DFT results

Calculations on orthorhombic P$_4$U$_3$Y (No. 65) with DFT (r2SCAN) yield a worst-axis ρ$_{0λ}$ of 30.0 ×10⁻¹⁶ Ω m² and a charge-current spin polarization P$_j$ of -44 %. With DFT (r2SCAN), we obtain for Mg4Rh2SnSi (P-6m2) a worst-axis ρ$_{0λ}$ of 91.0 ×10⁻¹⁶ Ω m². Calculations on tetragonal CrHf$_2$Ni (No. 123) with DFT (r2SCAN) yield a worst-axis ρ$_{0λ}$ of 10.1 ×10⁻¹⁶ Ω m² and a charge-current spin polarization P$_j$ of 3 %. Calculations on orthorhombic Ru$_2$Si$_3$Y$_3$ (No. 63) with DFT (r2SCAN) yield a worst-axis ρ$_{0λ}$ of 46.4 ×10⁻¹⁶ Ω m². With DFT (r2SCAN), we obtain for hexagonal Fe$_2$Ga$_9$Sr (No. 191) a worst-axis ρ$_{0λ}$ of 74.9 ×10⁻¹⁶ Ω m². With r2SCAN+rVV10, we obtain for BaLaIr (R-3m) a worst-axis ρ$_{0λ}$ of 44.1 ×10⁻¹⁶ Ω m². Calculations on monoclinic InLa$_6$Pt$_2$ (No. 12) with DFT (r2SCAN) yield a worst-axis ρ$_{0λ}$ of 26.7 ×10⁻¹⁶ Ω m². With DFT (r2SCAN), we obtain for monoclinic AgGa$_2$Mg (No. 15) a worst-axis ρ$_{0λ}$ of 15.0 ×10⁻¹⁶ Ω m².